First-principles data

rhombohedral CaLaNS (R3m) | r²SCAN | mean phonon frequency (Ca) 185 cm-1 | mean phonon frequency (La) 127 cm-1 | mean phonon frequency (N) 323 cm-1 | mean phonon frequency (S) 225 cm-1
tetragonal Bi4Ti3O12 (I4/mmm), hole carriers | r²SCAN + spin-orbit coupling | Seebeck coefficient at 900 K (doping 1e+18 per cm³) 632 μV/K | Seebeck coefficient at 900 K (doping 1e+19 per cm³) 434 μV/K | Seebeck coefficient at 900 K (doping 1e+20 per cm³) 237 μV/K | Seebeck coefficient at 900 K (doping 1e+21 per cm³) 77 μV/K
Si-I | r²SCAN | mean on site force constant (Si) 220 N/m
pyrochlore NaSbO3 | r²SCAN | highest polar longitudinal frequency 798 cm-1